Calculated properties

Formula	System	Functional	Remark	Result
amorphous Ga-Zn oxide (Ga:Zn = 1:5)	Zn atom (bonded to 4 O at 1.94 to 2.08 Å), defect-free, quenched sample 1	r²SCAN with semicore states	such values missed their lab check; a learned potential made the glass	⁶⁷Zn C_Q 13.2 MHz
the intermediate in the aqueous cleavage of the Si-C bond of Si(OH)3-CH2SiH3 (a cluster model of SiC or SiCO) by water	4 further explicit waters, in pure water, associative path; at this point: adduct	B3LYP-D4/C-PCM	-	Si–C_LG distance (LG: leaving group) 1.886 Å
MoCl5 adsorbed on Mo(321) precovered with 10.8 H per nm²	1.11 nm² cell	optB88-vdW//rev-vdW-DF2	the same calculation in rev-vdW-DF2 missed its lab check on clean surfaces; the layer rearranges into a higher form than its reference, and a lower one may exist; it may split as it lands; an adsorbed state may be short-lived	adsorption energy relative to that on the clean surface (positive = destabilized) 2.25 eV
amorphous 4:2:3 indium-gallium-zinc oxide	O atom (bonded to 1 Ga and 2 Zn at 1.83 to 1.99 Å), pristine, quenched model 2	HSE06 on r²SCAN geometries	such values missed their lab check; a learned potential made the glass	C_Q(¹⁷O) 4.84 MHz
*CH4 → *CH3 + *H over Rh(111)	-	r²SCAN+rVV10//rev-vdW-DF2	not checked against measurements; the slab's lower magnetic state isn't used	energy change of the surface reaction, each species adsorbed on its own -0.22 eV
wurtzite AlN with germanium substituted on 12.5% of cation sites and a compensating cation-vacancy concentration of 4.17% of cation sites	fully relaxed, single Al40Ge6N48 SQS	r²SCAN+rVV10	-	ECN(Al) 4.0; mean bond distance of Al to its bonded neighbours 1.886 Å; ECN(Ge) 3.8; mean bond distance of Ge to its bonded neighbours 1.858 Å; ECN(N) 3.8; mean bond distance of N to its bonded neighbours 1.883 Å
TiN(111), with a full layer of O in the places of the next N, and H on one O in three	reaction O-H* + Hf(NMe2)4 → O-Hf(NMe2)3* + HNMe2 (Hf(NMe2)4 = tetrakis(dimethylamido)hafnium) at a full inhibitor layer of trimethoxy(propyl)silane (bound by Si(nPr)(OMe)3 + H* → SiC5H13O2* + CH4O; 1.8 per nm²), 1.62 nm² cell	optB88-vdW//r²SCAN+rVV10	not checked against measurements; a surface atom is drawn up, over an unknown barrier; the separated products may be too high	ΔEr for non-interacting reactants going to non-interacting products -0.23 eV
gas-phase dissociative ionization e⁻ + Hf(NMe2)(OMe) → Hf(OMe) + NMe2⁺ + 2 e⁻	-	CCSD(T)//ωB97X-D3(BJ)	not checked against measurements; a ground state's spin is unsure; the ion is taken intact, though it has a lower isomer	minimum energy thermochemically required for the reaction at 0 K 12.91 eV
amorphous In-Ga-Zn oxide (In:Ga:Zn = 1:3:6)	Ga atom (neighbours O at 1.86, 1.87 and 1.93 Å; nearest metal Zn at 3.03 Å; 1.75 Å from the defect) with the most spin in its sphere at an O vacancy (charge +1; the missing O was bonded to 2 Ga and 1 Zn; nearest metals Ga at 1.7 Å, Zn at 2.6 Å, Zn at 3.1 Å, Ga at 3.2 Å and Zn at 3.5 Å)	LAK on r²SCAN geometries	a learned potential made the glass; this form is never the stable one in HSE06	spin-up minus spin-down s-electron count in the atomic PAW sphere 0.171 electrons; p-electron spin moment of the atom within its PAW sphere 0.121 electrons; d-projected spin population within the atomic PAW sphere -0.003 electrons
gaseous MoF2	-	PBE0-D3(BJ)	-	μ 2.08 D; HOMO energy, E_HOMO -6.57 eV; computed HOMO-LUMO energy gap 3.93 eV; E_ZPVE 8.6 kJ mol⁻¹; S°(298 K) 292 J/(mol K); wavenumber of the strongest IR-active mode in the harmonic approximation 671 cm⁻¹
gaseous C2Cl4⁻	doublet, anion of: tetrachloroethylene	ωB97X-D3(BJ)	-	minimum Hirshfeld spin population on any C atom 0.03; max. Hirshfeld spin on any one C atom 0.46
In-Zn-O in the amorphous phase (In:Zn at. ratio 5:1)	O atom (bonded to 2 In and 2 Zn; 3.60 Å from the defect) at an O vacancy (charge +2; the missing O was bonded to 4 In; nearest metals In at 2.1 Å, In at 2.2 Å, In at 2.4 Å, In at 2.8 Å and In at 3.6 Å)	r2SCAN	such values missed their lab check; a learned potential made the glass	C_Q(¹⁷O) -3.85 MHz; quadrupolar asymmetry parameter ηQ 0.67
amorphous SiO2 surface with an OH density of 4.1 nm⁻²	reaction MoF6 → MoF5* + F* at a full inhibitor layer of bis(dimethylamino)dimethylsilane (bound by SiMe2(NMe2)2 + H* → SiC4H12N* + C2H7N; 2.1 per nm²), less one molecule per cell,, 1.45 nm² of surface per supercell	r²SCAN+rVV10	one patch of a glass that a learned potential made; the reference layer relaxed to a lower form; the slab has a lower form	dTS(Mo–O), reacting atoms 1.93 Å; dTS(F–Si), reacting atoms 1.66 Å; dTS(Mo–F), reacting atoms 2.30 Å; dTS(O–Si), reacting atoms 2.36 Å
hydroxylated monoclinic ZrO2(-111), with 4.5 bridging OH per nm²	surface O atom (bonded to 3 Zr, and to Si of the adsorbate; 0.7 Å below the adsorbate-free surface's top heavy atom) beside reacted SiH2I2 (split into SiH2 (on O and Zr), I (on Zr) and I (with no bond to the surface)), coverage 0.75 per nm²	HSE06 ΔSCF on r²SCAN+rVV10 geometries	its lab check passed, but had no case like this; other products may be lower	binding energy Eb of the oxygen 1s level with respect to the vacuum level of the surface without adsorbates (calibrated to one measured line) 535.76 eV; EB(O 1s) − EB(substrate O 1s) 1.12 eV
Cu2O(100) with 5.6 bridging OH per nm² (a model of copper's native oxide)	reaction Hf(NMe2)4 → Hf(NMe2)3* + NMe2* (Hf(NMe2)4 = tetrakis(dimethylamido)hafnium) at a full inhibitor layer of bis(dimethylamino)dimethylsilane (bound by SiMe2(NMe2)2 + H* → SiC4H12N* + C2H7N; 1.4 per nm²), 1.43 nm² cell, gas at 10 Pa	transition-state theory on r²SCAN+rVV10	not checked against measurements; from a constrained structure, not a true saddle; with estimated vibrations	log10 A (s⁻¹), reaction from the adsorbed state, 250 °C 9.9; log10 of the first-order rate constant for reaction of the adsorbed species, in s⁻¹, at 250 °C -11.3
gaseous BiI2	-	PBE0-D3(BJ)	-	μ 2.57 D; HOMO energy, E_HOMO -6.06 eV; computed HOMO-LUMO energy gap 2.61 eV; E_ZPVE 2.4 kJ mol⁻¹; S°(298 K) 353 J/(mol K); wavenumber of the strongest IR-active mode in the harmonic approximation 174 cm⁻¹